DFT results

[r²SCAN+rVV10] NbSe₃(001) deposited on SiO₂(001) (I4̄2d): shortest distance across = 2.03 Å, interface dipole = -2.32 eV
[r²SCAN+rVV10] TiTe₂(0001) deposited on Bi₂Te₃(0001): shortest distance across = 3.65 Å